α-cristobalite SiO2(101) with 4.9 single silanols per nm², reaction O-Si(OEt)3* + O3 → O-Si(OEt)2(OCHMe-OOOH)* (oxidant's insertion; following O-H* + Si(OEt)4 → O-Si(OEt)3* + EtOH; the grafted Si is bonded to one O of the surface), 1.63 nm² cell
functional: HSE06-D3(BJ)//r2SCAN+rVV10
remark: not checked against measurements
reactant adsorption energy (negative if bound): -0.24 eV
reaction energy from separated reactants to product: -2.54 eV